Calculated properties

Formula	System	Theory	Remark	Shortest bond length Al-O [Å]	Longest bond length Al-O [Å]	Bond length Al-O (to the adsorbate) [Å]
non-crystalline Al2O3 carrying 7.2 OH per nm² of surface	surface Al atom (bonded to 5 O, and to O of the adsorbate; 2.0 Å below the adsorbate-free surface's top heavy atom) beside intact adsorbed SiMe3(OH), areal coverage of 0.90 per square nanometer	r2SCAN+rVV10	one small patch, and a learned potential made the glass; the surface is metastable, as it has a lower form	1.83	2.09	1.97